Calculated properties

| Crystal | Symmetry | Theory | Result |
|---|---|---|---|
| Au1 Ge3 Y3 | C2/m, #12 | r²SCAN | states at the Fermi level per eV per atom of its element (Y 4d) 0.47; states at the Fermi level per eV per atom of its element (Au 5d) 0.064; states at the Fermi level per eV per atom of its element (Ge 4s) 0.014; states at the Fermi level per eV per atom of its element (Ge 4p) 0.16 |
| Ba5Sr2Zn | Pbam | r²SCAN | states at the Fermi level per eV per atom of its element (Ba 5d) 0.70; states at the Fermi level per eV per atom of its element (Sr 4d) 0.54; states at the Fermi level per eV per atom of its element (Zn 3d) 0.005 |
| Ir1 Rh1 Sc1 Sn1 | I-4m2, #119 | r²SCAN | states at the Fermi level per eV per atom of its element (Sc 3d) 0.22; states at the Fermi level per eV per atom of its element (Rh 4d) 0.23; states at the Fermi level per eV per atom of its element (Ir 5d) 0.19; states at the Fermi level per eV per atom of its element (Sn 5s) 0.021; states at the Fermi level per eV per atom of its element (Sn 5p) 0.17 |
| Bi1 La6 Sn1 | P4/mmm, #123 | r²SCAN | states at the Fermi level per eV per atom of its element (La 5d) 1.39; states at the Fermi level per eV per atom of its element (La 4f) 0.15; states at the Fermi level per eV per atom of its element (Sn 5s) 0.013; states at the Fermi level per eV per atom of its element (Sn 5p) 0.27; states at the Fermi level per eV per atom of its element (Bi 6s) 0.012; states at the Fermi level per eV per atom of its element (Bi 6p) 0.21 |